Calculated properties

| compound | space group | case | functional | remark | result |
|---|---|---|---|---|---|
| gallium zinc oxide (amorphous, 1 Ga per 5 Zn) | - | O atom (bonded to 4 Zn at 1.93 to 2.08 Å), sample 3, generated by quenching, no defect introduced | r2SCAN with semicore states | such values missed their lab check; a learned potential made the glass | oxygen-17 quadrupolar coupling C_Q 2.19 MHz |
| amorphous Ga-Zn oxide (Ga:Zn = 1:2) | - | Zn atom (with a share of the trapped electrons; neighbours O at 1.94, 1.99 and 2.11 Å; nearest metal Ga at 2.40 Å; 1.74 Å from the defect) at an O vacancy with one H 3.8 Å away (charge -1; as H on metal; the missing O was bonded to 2 Ga and 1 Zn; the metals nearest to the vacant site are Zn at 1.7 Å, Ga at 1.8 Å, Zn at 2.1 Å, Zn at 2.4 Å and Zn at 2.8 Å) | r2SCAN ΔSCF | not checked against measurements; a learned potential made the glass; metals trap two of the electrons, and in HSE06 such forms are almost never as stable as charge +1; without the cell's charged background, about 0.2 eV higher per unit of positive charge | Zn 2p binding energy relative to the average for zinc in the defect-free film -0.21 eV |
| titanium disilicide (TiSi<sub>2</sub>) | Fddd, #70 | freestanding 0.87-nm-thick (111)-oriented thin film, a < b < c setting, 14 atomic layers, Si-terminated on both faces with the cut 0.28 Å above the next Si layer, ordered F adlayer of 4.4 atoms/nm² on the top face, 300 K, current along [10-1] | PBEsol on rescaled r2SCAN geometries | not checked against measurements; for the clean film: partly reconstructed from the ideal cut | ballistic conductance normalized to the clean-film value in the same crystallographic direction 0.844 |
| clean NiSi(010) slab (Miller indices referred to the Pnma cell with b shortest) | - | O atom (bonded to C and Si, and to Si of the surface) of intact adsorbed Si(OEt)4, adsorption density 0.44 nm⁻² | RPBE ΔSCF on r2SCAN+rVV10 geometries | not checked against measurements; the thin slab distorts; the surface is metastable, as it has a lower form | core-level O 1s binding-energy shift (relative to O bonded to C and Si in gaseous Si(OEt)4, after adding the adsorbate-free surface's work function) 1.00 eV |